compound, symmetry, system, functional, remark, computed least direct gap [eV], experiment
chalcostibite CuSbS2, Pnma, -, MS2, -, 1.01, "smallest direct gap = 1.6 eV (300 K, optical absorption)"
chalcopyrite LiGaTe2, I-42d, on the r2SCAN+rVV10 structure, DD-RSH-CAM with spin-orbit coupling, -, 2.85, band gap = 2.31 eV (chalcopyrite)
NiSO4·H2O, C2/c, -, HSE06+D3, D3 may have made this false, 5.72, -
K2Si2O5, Cc, -, B3LYP, it relaxed far from the starting structure, 6.26, -